Simulation summary

crystal, space group, case, theory, result, observed
Ti₅Fe₃, Im3̄m, -, r2SCAN, crystallographic density D_x 5.79 g/cm^3; formation energy with respect to competing phases 87 meV/atom; E_coh per atom 4.76 eV atom⁻¹; total DOS at the Fermi energy 0.72 per eV per atom, -
aluminum nitride, -, -, r2SCAN, crystallographic density D_x 3.28 g/cm^3; formation energy with respect to competing phases -1634 meV/atom; E_coh per atom 5.83 eV atom⁻¹, "density = 3.25 g/cm³ (ceramic), cohesive energy = 5.76 eV per atom (heats of formation)"
orthorhombic potassium magnesium chloride, -, -, r2SCAN, crystallographic density D_x 2.34 g/cm^3; formation energy with respect to competing phases 9 meV/atom; E_coh per atom 3.50 eV atom⁻¹, "density = 2.34 g/cm³ (orthorhombic perovskite, single crystal, direct density measurement)"
C6H4BO2Br, C2/c, -, r2SCAN, crystallographic density D_x 1.86 g/cm^3; formation energy with respect to competing phases 234 meV/atom; E_coh per atom 5.30 eV atom⁻¹, -
BaGe₇P₁₂, R3̄, -, r2SCAN, crystallographic density D_x 3.60 g/cm^3; formation energy with respect to competing phases 369 meV/atom; E_coh per atom 3.34 eV atom⁻¹, -
Ti₂MnCu, Fm3̄m, -, r2SCAN, crystallographic density D_x 6.57 g/cm^3; formation energy with respect to competing phases 73 meV/atom; E_coh per atom 4.19 eV atom⁻¹; total DOS at the Fermi energy 0.88 per eV per atom, -
Ca₂GaPS₅, Pnma, nonmagnetic calculation, r²SCAN+rVV10, crystallographic density D_x 2.92 g/cm^3; E_coh per atom 4.23 eV atom⁻¹, -
Mn₂Fe₃Al, Cmmm, -, r2SCAN, crystallographic density D_x 6.73 g/cm^3; formation energy with respect to competing phases 55 meV/atom; E_coh per atom 4.08 eV atom⁻¹; total DOS at the Fermi energy 0.36 per eV per atom, -
6H-Ba₃ErMn₂O₉, -, -, r2SCAN, crystallographic density D_x 6.74 g/cm^3; formation energy with respect to competing phases 25 meV/atom; total DOS at the Fermi energy 0.60 per eV per atom, -
Mg2GeSiP4, I-4, -, r2SCAN, crystallographic density D_x 2.64 g/cm^3; formation energy with respect to competing phases 1 meV/atom; E_coh per atom 3.65 eV atom⁻¹, -
Fe₃Ir₁₃, Amm2, -, r2SCAN, crystallographic density D_x 19.90 g/cm^3; formation energy with respect to competing phases 29 meV/atom; E_coh per atom 6.73 eV atom⁻¹; total DOS at the Fermi energy 0.80 per eV per atom, -
sarcopside-type Ni3(PO4)2, P21/c, -, r²SCAN+U, crystallographic density D_x 4.38 g/cm^3; formation energy with respect to competing phases -31 meV/atom, -
CuCdP, F4̄3m, -, r2SCAN, crystallographic density D_x 6.68 g/cm^3; formation energy with respect to competing phases 176 meV/atom; E_coh per atom 2.73 eV atom⁻¹; total DOS at the Fermi energy 0.24 per eV per atom, -
FeCo₃Ga₄, Im3̄m, -, r2SCAN, crystallographic density D_x 8.90 g/cm^3; formation energy with respect to competing phases 92 meV/atom; E_coh per atom 3.90 eV atom⁻¹; total DOS at the Fermi energy 0.34 per eV per atom, -
InTi₄N₃, P6₃/mmc, -, r2SCAN, crystallographic density D_x 6.12 g/cm^3; formation energy with respect to competing phases -13 meV/atom; E_coh per atom 6.02 eV atom⁻¹; total DOS at the Fermi energy 0.23 per eV per atom, -
CaTe, F-43m, -, r²SCAN+rVV10, crystallographic density D_x 3.19 g/cm^3; E_coh per atom 3.96 eV atom⁻¹, "CaTe (B1, Fm-3m): density = 4.33 g/cm³; CaTe (Fm-3m): cohesive energy = 662 kJ/mol (heats of formation)"
YMn2GeSi, I4mm, -, r2SCAN, crystallographic density D_x 5.72 g/cm^3; formation energy with respect to competing phases 4 meV/atom; E_coh per atom 4.43 eV atom⁻¹; total DOS at the Fermi energy 0.69 per eV per atom, -
chromium gallium carbide, P6₃/mmc, -, r2SCAN, crystallographic density D_x 6.50 g/cm^3; formation energy with respect to competing phases -36 meV/atom; E_coh per atom 4.46 eV atom⁻¹; total DOS at the Fermi energy 0.37 per eV per atom, density = 6.81 g/cm³ (theoretical density from lattice parameters)
tetragonal indium monotelluride, I4/mcm, -, r²SCAN+rVV10, crystallographic density D_x 6.25 g/cm^3; formation energy with respect to competing phases 67 meV/atom; E_coh per atom 2.93 eV atom⁻¹; total DOS at the Fermi energy 0.02 per eV per atom, density = 6.29 g/cm³ (tetragonal)
LaCu₂O₄, C2/c, -, r²SCAN+U, crystallographic density D_x 6.49 g/cm^3; formation energy with respect to competing phases -21 meV/atom, -
Sr2CuO2Se, P4/mmm, -, r2SCAN, crystallographic density D_x 5.46 g/cm^3; formation energy with respect to competing phases 24 meV/atom; E_coh per atom 4.70 eV atom⁻¹, -
orthorhombic bismuth chromite, -, -, r²SCAN+U, crystallographic density D_x 8.80 g/cm^3, "BiCrO3 (perovskite, C2/c): density = 8.715 g/cm³ (from unit-cell volume)"
OsSbS, P2₁/c, -, r²SCAN+rVV10, crystallographic density D_x 10.30 g/cm^3; formation energy with respect to competing phases -51 meV/atom; E_coh per atom 5.17 eV atom⁻¹, "density = 10.35 g/cm³ (arsenopyrite type, 298 K, X-ray density)"
TaW3, Immm, -, r2SCAN, crystallographic density D_x 18.62 g/cm^3; formation energy with respect to competing phases 5 meV/atom; E_coh per atom 8.06 eV atom⁻¹; total DOS at the Fermi energy 0.34 per eV per atom, -